tetragonal BeCdGe₂As₄ in I-4, no. 82, neutral Liᵢ center, 32-atom simulation cell
functional: r²SCAN
largest shift of a host atom: 0.144 Å

cubic MoZn₃ in Pm-3m, no. 221, neutral Cᵢ center, 32-atom simulation cell
functional: r²SCAN
largest shift of a host atom: 0.151 Å

tetragonal Ti₂WNi in P4/mmm, no. 123, neutral Ni_Ti center, 32-atom simulation cell
functional: r²SCAN
largest shift of a host atom: 0.133 Å

Y4Au3Zn in Pmm2, neutral Zn interstitial, 32-atom cell
functional: r²SCAN
remark: doubtful: the result may have an error that comes from the set-up or the analysis
largest shift of a host atom: 2.230 Å